Computed values

YMg3Pd2 (space group P6/mmm) / PBE / formation energy -0.5 eV per atom
TiNbCu2Ga4 (space group I4/mmm) / r2SCAN+rVV10 / formation energy -0.4 eV per atom
LiBeGe (space group P4/nmm) / r2SCAN / formation energy -0.1 eV per atom
TaReO$_{6}$ (space group P1) / r2SCAN / formation energy -2.3 eV per atom
LiSrHF$_{2}$ (space group P4/mmm) / r2SCAN / formation energy -2.7 eV per atom
NaCl-type YSb / r2SCAN+rVV10 / formation energy -1.4 eV per atom [experiment: formation enthalpy -53 kcal/mol (NaCl type)]
Pa2HO3 (space group P-4m2) / r2SCAN / formation energy -2.9 eV per atom
Mg$_{2}$SiO$_{4}$ (space group I-42d) / HSE06 / formation energy -2.9 eV per atom [experiment: Mg2SiO4 (forsterite, Pnma): formation enthalpy -2175.7 kJ/mol (298 K)]
KWB$_{3}$O$_{8}$ (space group P1) / r2SCAN / formation energy -2.5 eV per atom
Rb$_{2}$BeSiO$_{4}$ (space group Cmc2$_{1}$) / r2SCAN / formation energy -2.6 eV per atom
Os$_{6}$RhIr (space group P-6m2) / r2SCAN / formation energy 0.0 eV per atom
Al3Ge5Si2As2 (space group P-4m2) / r2SCAN / formation energy -0.2 eV per atom
Co$_{2}$NiBeSi$_{4}$ (space group R-3m) / r2SCAN / formation energy -0.4 eV per atom
TlSb (space group Pm-3m) / r2SCAN+rVV10 / formation energy 0.2 eV per atom
Li$_{3}$RhH$_{4}$ (space group I4/mmm) / r2SCAN / formation energy -0.5 eV per atom
CuAuTe (space group F-43m) / r2SCAN+rVV10 / formation energy 0.1 eV per atom
KCaI$_{3}$ (space group R3c) / r2SCAN+rVV10 / formation energy -1.8 eV per atom
Sr$_{2}$OF$_{2}$ (space group P3m1) / r2SCAN / formation energy -3.6 eV per atom
LiAlH (space group P4/mmm) / r2SCAN+rVV10 / formation energy -0.2 eV per atom
Bi$_{4}$Re$_{2}$O$_{13}$ (space group Pc) / r2SCAN+rVV10 / formation energy -1.6 eV per atom
YP$_{12}$I$_{3}$ (space group P-1) / r2SCAN+rVV10 / formation energy -0.4 eV per atom
PaPtP (space group P-6m2) / PBE / formation energy -1.2 eV per atom
Zn2SnGeN4 (space group Pc) / r2SCAN / formation energy -0.2 eV per atom
ScAlO$_{3}$ perovskite / r2SCAN / formation energy -3.6 eV per atom
BiCl (space group C2/m) / r2SCAN+D4 / formation energy -0.8 eV per atom [experiment: BiCl (phase not stated): formation enthalpy -131 kJ/mol (298 K)]
K3NbO4 (space group P63mc) / r2SCAN / formation energy -2.4 eV per atom
CdZnGe$_{2}$P$_{4}$ (space group I-4) / HSE06 / formation energy -0.2 eV per atom
Ir$_{3}$Be$_{2}$Si (space group P-3m1) / PBEsol / formation energy -0.7 eV per atom
CsCuZrS$_{3}$ (space group Cmcm) / r2SCAN / formation energy -1.5 eV per atom
vacancy-ordered double perovskite Cs$_{2}$SnBr$_{6}$ (space group Fm-3m) / r2SCAN+rVV10 / formation energy -1.5 eV per atom
RaPdH$_{2}$ (space group P4/mbm) / r2SCAN / formation energy -0.5 eV per atom
RhPtSn (space group Pnma) / r2SCAN / formation energy -0.4 eV per atom